DFT results

compound & system & theory & remark & result \\
\hline
amorphous indium gallium oxide with an atomic In:Ga ratio of 1:2 & Ga atom (bonded to 5 O at 1.84 to 2.11 Å), quenched structure 7, no defects & r2SCAN with semicore states & such values missed their lab check; a learned potential made the glass & ⁷¹Ga quadrupole coupling C_Q (eQV_zz/h) 15.4 MHz \\
amorphous gallium zinc oxide with an atomic Ga:Zn ratio of 5:1 & Ga atom (neighbours O at 1.83, 1.87, 1.97, 1.99 and 2.03 Å; nearest metal Ga at 2.92 Å; 2.38 Å from the defect) at interstitial H (charge +1; as a hydroxyl; nearest metals Ga at 2.3 Å, Ga at 2.4 Å, Ga at 2.5 Å, Ga at 2.6 Å and Ga at 3.4 Å) & DFT (r2SCAN) & such values missed their lab check; a learned potential made the glass; includes a lasting rearrangement of the glass & ⁷¹Ga quadrupole coupling C_Q (eQV_zz/h) -19.4 MHz; asymmetry parameter of the nuclear quadrupole interaction 0.74 \\
amorphous indium gallium oxide with an atomic In:Ga ratio of 1:5 & Ga atom (bonded to 5 O at 1.85 to 2.03 Å), quenched structure 6, no defects & LAK on r2SCAN geometries & such values missed their lab check; a learned potential made the glass & ⁷¹Ga quadrupole coupling C_Q (eQV_zz/h) 11.4 MHz \\
amorphous gallium zinc oxide with an atomic Ga:Zn ratio of 2:1 & Ga atom (neighbours O at 1.84, 1.85 and 1.91 Å; H at 1.57 Å; nearest metal Zn at 2.96 Å; 1.57 Å from the defect) at interstitial H (charge -1; as H on metal; nearest metals Ga at 1.6 Å, Ga at 2.7 Å, Zn at 2.8 Å, Zn at 3.0 Å and Ga at 3.0 Å) & DFT (r2SCAN) & such values missed their lab check; a learned potential made the glass; usually not the lowest form at this charge; includes a lasting rearrangement of the glass & ⁷¹Ga quadrupole coupling C_Q (eQV_zz/h) 22.3 MHz; asymmetry parameter of the nuclear quadrupole interaction 0.49 \\